Calculated properties

- PNbO4 (Cmcm, orthorhombic): EV93 (remark: doubtful) electron effective mass m* 0.75 m_e
- B7P2Bi3Sb2 (R3m): HSE06 (remark: doubtful) electron effective mass m* 0.37 m_e
- Zn4SSe2Te (I-42m, tetragonal): PBEsol electron effective mass m* 0.10 m_e
- Al4In2P3Sb3 (P3m1, trigonal): PBEsol electron effective mass m* 0.08 m_e
- Ag4Cd2Si2Se7S (Pm): AM05 electron effective mass m* 0.10 m_e
- GaNaP2Se3S3 (P1, triclinic): r²SCAN+D3(BJ) electron effective mass m* 0.40 m_e
- Cs2AsF5 (I4mm, tetragonal): PBEsol electron effective mass m* 1.83 m_e
- NaLiCo2O4 (sodium lithium cobalt oxide) (R-3m, rhombohedral), 1 + 1 superlattice: PBEsol electron effective mass m* 1.26 m_e